Simulation summary

Formula & Space group & System & Functional & Remark & Result \\
\hline
La4Pt3Zn & Pmm2 & - & r2SCAN+SOC & - & density of states within about 0.4 eV of the Fermi energy 0.751 states/eV per atom \\
MgLaPd2Ga & I-4m2 & Pb substituting for Ga, 1 in 5 & SG4 & - & density of states within about 0.4 eV of the Fermi energy 0.596 states/eV per atom \\
Sb7As & Fmm2, #42 & - & rev-vdW-DF2 & doubtful & density of states within about 0.4 eV of the Fermi energy 0.202 states/eV per atom \\
Sc9Al3O2 & P-3m1 & - & PBEsol & - & density of states within about 0.4 eV of the Fermi energy 0.842 states/eV per atom \\
ScPt6Zn & P4/mmm, #123 & Mg-for-Zn substitution, on 1 of 4 sublattice sites & PBEsol & - & density of states within about 0.4 eV of the Fermi energy 0.676 states/eV per atom \\
Ru5Co & P-3m1, #164 & Ag-for-Ru substitution (site 5 of 5), with 10% silver & HSEsol & - & density of states within about 0.4 eV of the Fermi energy 0.585 states/eV per atom; largest single-site spin moment (m_max) 2.212 μ_B \\
Sn3Si5 & P3m1 & neutral Sn vacancy (next to 1 Si and 3 Sn), 32-atom cell & LAK & - & density of states within about 0.4 eV of the Fermi energy 0.224 states/eV per atom \\
Nb3FeCu & Fmmm, #69 & - & r2SCAN & - & density of states within about 0.4 eV of the Fermi energy 1.039 states/eV per atom \\
Co2AlGe2 & P-3m1 & neutral N interstitial, 30-atom cell & BEEF-vdW & doubtful: the average over energy may be far from the value at the Fermi level itself, and can even change the other way & density of states within about 0.4 eV of the Fermi energy 0.372 states/eV per atom \\
Nb2GaN & P63/mmc & Zn substituting for Ga, 12.5% Zn & PBEsol & - & density of states within about 0.4 eV of the Fermi energy 0.490 states/eV per atom \\
Ti7MoCN3 & Cm, #8 & neutral native Mo interstitial, 36 atoms/cell & PBEsol & - & density of states within about 0.4 eV of the Fermi energy 0.546 states/eV per atom \\
Hf2Zr3C2N3 & Cm, #8 & neutral N monovacancy (site 3 of 3), 30 atoms/cell & r2SCAN & - & density of states within about 0.4 eV of the Fermi energy 0.215 states/eV per atom \\
Sc2Pt9Ni & P4/mmm, #123 & Ta-for-Sc substitution, on 1 of 4 sublattice sites & PBEsol & - & density of states within about 0.4 eV of the Fermi energy 0.946 states/eV per atom; near-E_F spin polarization -16.15 % \\
Ta8Co & I4/mmm, #139 & - & TM & - & density of states within about 0.4 eV of the Fermi energy 1.005 states/eV per atom \\
Hf2CoCu3Al2 & P3m1, #156 & - & SOGGA11 & - & density of states within about 0.4 eV of the Fermi energy 0.521 states/eV per atom \\
GeBiTe3 & P-1, #2 & - & LDA & - & density of states within about 0.4 eV of the Fermi energy 0.572 states/eV per atom \\
Ca2LaGa6 & P-31m, #162 & - & PBEsol & - & density of states within about 0.4 eV of the Fermi energy 0.501 states/eV per atom \\
MgPd5Zn2 & I4/mmm & neutral Mg vacancy, 32-atom cell & HSE06 & - & density of states within about 0.4 eV of the Fermi energy 0.197 states/eV per atom \\
WAlO4 & Pmmm, #47 & - & r2SCAN & - & density of states within about 0.4 eV of the Fermi energy 0.192 states/eV per atom \\
Sc8As4S3 & C2/m & Ti substituting for Sc (next to 2 As and 3 S), 1 in 16 & r2SCAN & - & density of states within about 0.4 eV of the Fermi energy 0.431 states/eV per atom \\
TbRuGa3 & Pm-3m, #221 & - & PBEsol & - & density of states within about 0.4 eV of the Fermi energy 1.238 states/eV per atom; near-E_F spin polarization -67.89 %; largest single-site spin moment (m_max) 5.906 μ_B \\
alpha-molybdenum diboride & P6/mmm, #191 & - & WC & - & density of states within about 0.4 eV of the Fermi energy 0.488 states/eV per atom \\
Sc7MoN8 & P4/mmm, #123 & distant dopant pair & PBEsol & - & density of states within about 0.4 eV of the Fermi energy 0.198 states/eV per atom \\
Sc4BiAsSe2 & P2/m, #10 & - & PBEsol & - & density of states within about 0.4 eV of the Fermi energy 0.439 states/eV per atom \\